[harmonic transition-state theory on rev-vdW-DF2] bimolecular surface reaction of Al(CH3)3 and CoCl2 adsorbates to Al(CH3)3Cl and CoCl adsorbates on the (0001) face of cobalt (remark: this method missed its lab check on barriers; a bond is so stretched that an adsorbate may be little more than its pieces; only an estimate, as no saddle converged; a reactant or product has no intact minimum): log10 of the backward rate constant in s⁻¹ (300 °C, per site at unit coverages) = -2.8
[PBEsol ΔSCF on r²SCAN geometries] α-Al2O3 [R-3c], C on O's site next to Zn on Al's site, charge +1, atom: Zn with 5 O at 1.86 to 2.32 Å and 1 C at 2.01 Å, part of the defect (remark: such values missed their lab check, which had only other elements): core-level Zn 2p binding-energy shift (relative to Zn on Al's site at charge -1) = 1.21 eV
[ωB97X-D3(BJ)] gaseous RuO2(GeH3O)(OH): dipole moment = 2.88 D
[DFT-r2SCAN] RuSi [Pm-3m], in biaxial tension in (110), equal strains in the plane, free along its normal (remark: run without spin, though a magnetic state lies lower at the highest stress): volume change (at 0.8% biaxial strain) = 0.8 %, volume change (at 2% biaxial strain) = 2.1 %, volume change (at 4% biaxial strain) = 4.5 %
[PBEsol on rescaled r²SCAN geometries] Al3 Zr1 [#139], cleavage fracture on (101) planes, D023 structure, with a stepped cut in a cell of 8.00 × 9.06 Å at 77° (remark: not checked against measurements): relaxed work of separation (both faces together, for the lowest structure found in r2SCAN) = 3.77 J/m²
[DFT-r2SCAN] Si DB backed by three O atoms near the Si0.5Ge0.5(001)/SiO2 interface, Si0.5Ge0.5 strained to Si, 3.6 Å into the amorphous SiO2 from interface 2, total charge 0, reaction: Si• + NH3 → Si-NH2 + H (remark: one path at one site in one model; the bonds that change differ from those named; an end point may not be fully relaxed; more than one step, with one saddle converged; the products have a lower arrangement; not checked against measurements): reverse barrier = 0.11 eV
[DFT-r2SCAN] AuAl2 [Fm-3m], free-standing 0.21 nm thick (110) film, 1 atomic layer (remark: this method missed its lab check on elements' work functions): work function = 4.31 eV
[transition-state theory on RPBE with PBEsol's prefactor] Cr/Pt(111) (single adatom, B step, triangular microfacet) (remark: the same calculation in r2SCAN+rVV10 missed its lab check on barriers; only a scale, as the barrier is under 3 kT): rate per path of hopping on the terrace (400 °C) = 1.9e+11 s⁻¹
[G0W0@ωB97X-D3(BJ)//ωB97X-D3(BJ)] gaseous NiCl2(OH2), name: aquadichloronickel (remark: not checked against measurements): binding energy of occupied level 19 (counted from the highest, with levels of like energy grouped) = 15.3 eV, binding energy of occupied level 20 (counted from the highest, with levels of like energy grouped) = 15.3 eV, binding energy of occupied level 21 (counted from the highest, with levels of like energy grouped) = 15.6 eV, binding energy of occupied level 22 (counted from the highest, with levels of like energy grouped) = 17.5 eV, binding energy of occupied level 23 (counted from the highest, with levels of like energy grouped) = 17.8 eV, binding energy of occupied level 24 (counted from the highest, with levels of like energy grouped) = 21.2 eV
[r²SCAN+rVV10] (2×2)-O/Ru(0001), 0.25 ML in hcp hollow sites, band of the skeletal bend at N bonded to two C and Ti (mixed with the skeletal bend at Ti bonded to three N, two O and three Ru; 2 modes per cell) at the reacting site after the step Ti(NMe2)4 → Ti(NMe2)3* + NMe2*, lateral cell size 1.0 nm² (remark: such values missed their lab check in r2SCAN+rVV10; the product may have lower forms): harmonic wavenumber (intensity-weighted mean) = 352 cm-1, harmonic wavenumber with D in place of H = 321 cm-1
[DFT-r2SCAN] Al3 Ru2 [#139], V_Al–P complex, lowest-energy V_Al site, P coordination: 5 Ru + 5 Al, incl. E_f(V_Al), μ_P from PH3 with H2 released, μ_Al from pure Al (remark: not checked against measurements): solution energy (without zero-point energy) = -0.08 eV, solution energy (with zero-point energy) = -0.26 eV
[r²SCAN+rVV10] monoclinic (P21/c) Hf0.5Zr0.5O2 with La on 12.5% of the cation sites and F on 6.25% of the anion sites, stress-free, one quasi-random Hf14Zr14La4O60F4 cell (remark: not checked against measurements): mean optical permittivity = 4.54
[binary-encounter-Bethe (BEB) theory on G0W0 levels//ωB97X-D3(BJ)] gaseous IrH2F2, name: difluorodihydridoiridium (remark: not checked against measurements): electron-impact ionization rate coefficient (Maxwellian electrons, kT = 2 eV) = 1.3e-16 m³/s, electron-impact ionization rate coefficient (Maxwellian electrons, kT = 3 eV) = 1.3e-15 m³/s, electron-impact ionization rate coefficient (Maxwellian electrons, kT = 5 eV) = 9.5e-15 m³/s, electron-impact ionization rate coefficient (Maxwellian electrons, kT = 10 eV) = 5.5e-14 m³/s
[ωB97M-V/SMD//B3LYP-D4] Si-N bond breaking by 2 HF (aqueous, Si3N4 cluster model SiH(OH)2-NHSiH3), extra explicit H2O: 3, etchant: 1 mol/L, preassociated, mechanism: associative (remark: this method missed its lab check; the change with temperature is unreliable; ωB97M-V's Si-N barriers are far below those from measured etch rates): Gibbs energy barrier at 80 °C (largest rise from the reactants or any minimum reached first) = 56.6 kJ/mol, log10 of the Eyring rate per bond in s⁻¹ (80 °C, 1 mol/L of preassociated etchant) = 4.5
[r²SCAN on r²SCAN+rVV10 geometries] pristine (101) facet of anatase TiO2, O atom (bonded to C, and to Ti of the surface) of intact adsorbed EtCOOH, surface coverage 0.86 nm⁻²: Bader charge of O (ground state) = -1.26 e, Bader charge of O (with the core hole, counting its charge) = -0.73 e, adsorbate's gain of Bader electrons with the core hole (which overstates the charge transfer) = 0.16
[r²SCAN on r²SCAN+rVV10 geometries] β-Si3N4(0001) slab terminated by 6.0 NH2 and 6.0 NH per square nanometer of surface, Ru atom (in a molecule with no bond to the surface; bonded to 10 C) of intact adsorbed (2,4-dimethylpentadienyl)(ethylcyclopentadienyl)ruthenium, surface coverage 0.67 nm⁻²: Bader charge of Ru (ground state) = 0.66 e, Bader charge of Ru (with the core hole, counting its charge) = 0.39 e, adsorbate's gain of Bader electrons with the core hole (which overstates the charge transfer) = 0.06
[HSE06 ΔSCF on r²SCAN geometries] a-InGaZnO (In:Ga:Zn = 2:1:3), metal with a share of the trapped electrons at interstitial H (charge -1; with two electrons trapped on metals) (remark: not checked against measurements; a learned potential made the glass; some sites may ionize in a larger cell; some sites aren't minima in HSE06; most sites include a lasting rearrangement of the glass; most sites are probably less stable than at charge +1): scatter (1σ) of the core-level In 3d binding-energy shift (over 29 sites where that is In) = 0.37 eV
[HSE06 on r²SCAN geometries] amorphous indium zinc oxide with an atomic In:Zn ratio of 1:5, O atom (bonded to 1 In and 3 Zn; 2.61 Å from the defect) at interstitial H (charge +1; as a hydroxyl; nearest metals Zn at 2.4 Å, Zn at 2.4 Å, Zn at 2.5 Å, Zn at 2.8 Å and Zn at 2.8 Å) (remark: such values missed their lab check; a learned potential made the glass): quadrupole coupling C_Q of ¹⁷O = -2.49 MHz
[r²SCAN+rVV10] (000-1) face of 4H-SiC with one H on each top C atom, after adsorbing 1.0 O atoms per nm², lateral cell area of 0.98 nm² (remark: a rebuilt layer, which a real surface needn't reach; from a provisional projection; on the hexagonally stacked one of this polytype's two terraces): mean O-Si ICOHP (added O bonded to 3 Si) = -5.78 eV, mean O-Si bond order ICOBI (added O bonded to 3 Si) = 0.55
[HSE06 on HSE06+D3(BJ) geometries] amorphous SiO2/monolayer MoS2 stack, Mo atom (bonded to 5 S at 2.36 to 2.37 Å; 2.4 Å from the defect's centre; 2.9 Å into the monolayer MoS2 from the other interface) at an S vacancy (charge +1; spin moment 1 μB; 1.5 Å into the monolayer MoS2 from the interface) in a stack (remark: one small model of the interface; includes a wider rearrangement of the stack; atoms move off their sites): intrinsic-atomic-orbital (IAO) charge of Mo (ground state) = 0.42 e
[DD-PBE0 on HSE06 geometries] hexagonal BN, H–N complex (H_i–N_B), at the measured lattice, charge 0, spin 1/2, about Cs symmetry, nucleus: B with 3 N at 1.43 to 1.44 Å, 2.44 Å from the atom with the most spin, mean of 2 alike: isotropic ¹¹B hyperfine coupling a = 12.4 MHz, axial ¹¹B hyperfine coupling b (A∥ = a + 2b) = 2.72 MHz, quadrupole coupling eQVzz/h of ¹¹B = 3.66 MHz, net spin on the atom (in its Voronoi cell) = 0.018 electrons
[r²SCAN with semicore states] amorphous indium gallium oxide with an atomic In:Ga ratio of 1:1, O atom (bonded to 2 In and 1 Ga at 1.84 to 2.13 Å), pristine structure from quench run 8 (remark: such values missed their lab check; a learned potential made the glass): quadrupole coupling C_Q of ¹⁷O = 5.52 MHz
[DFT-r2SCAN] P at the Σ27 (115)[1-10] symmetric tilt grain boundary in fcc Cu, one solute atom per 1.00 nm² (remark: not checked against measurements): free-surface segregation energy from a substitutional site in bulk Cu (negative if bound) (solute at its most stable site on either fracture surface) = -1.34 eV
[HISS + one-dimensional multiphonon theory with HSE06 coupling] β-Ga2O3 [#12], vacancy–C complex (V_O–C_O), first O site 4-coordinate by Ga, mean 2.01 Å, second O site 3-coordinate by Ga, mean 1.87 Å, spin-only moments 1 μB (charge +3) and 0 μB (charge +2) (remark: one charge is never the lowest (negative U); the pair isn't bound at some charges; other routes probably dominate; depends on where the coupling is taken; such values missed their lab check badly, and real capture can be far faster): direct multiphonon capture cross-section at 300 K (electron capture at charge +3) = 3.5e-23 cm²